Calculated properties

tetragonal MgH2(110)/cubic CdTe(110) junction by r2SCAN+rVV10 => interface separation energy 0.64 J m⁻², minimum distance across the interface d_min 1.95 Å, interface dipole -0.26 eV
monoclinic MoTe2(001)/orthorhombic MoO3(100) junction by r2SCAN+rVV10 (remark: this method failed a lab check: work of separation) => interface separation energy 0.28 J m⁻²
tetragonal AgInS2(101)/orthorhombic ZnCl2(010) junction by r2SCAN+rVV10 => interface separation energy 0.66 J m⁻², minimum distance across the interface d_min 2.23 Å, interface dipole -0.33 eV
R-3c Zr3O(0001) on R-3m Bi2Te3(0001) by r2SCAN+rVV10 (remark: this method failed a lab check: work of separation) => interface separation energy 2.31 J m⁻²
orthorhombic Nb2C(100)/monoclinic Pt3Si(110) junction by r2SCAN+rVV10 => interface separation energy 4.24 J m⁻², minimum distance across the interface d_min 2.10 Å, work function of the film minus that of the substrate -2.02 eV
hexagonal NbAu2(11-20)/layered perovskite Ca3Ti2O7(100) junction by r2SCAN+rVV10 (remark: this method failed a lab check: work of separation) => interface separation energy 1.49 J m⁻²
face-centered cubic Al(100)/chalcopyrite MgGeAs2(110) junction by r2SCAN+rVV10 (remark: this method failed a lab check: work of separation) => interface separation energy 1.11 J m⁻²
orthorhombic NdBO3(011)/orthorhombic PdF4(100) junction by r2SCAN+rVV10 => interface separation energy 1.26 J m⁻², minimum distance across the interface d_min 2.40 Å, interface dipole -5.51 eV